Simulation summary

| formula | space group | functional | computed E_gap [eV] |
|---|---|---|---|
| lead magnesium fluoride (Pb₂MgF₆) | Imm2 | HSE06 | 6.17 |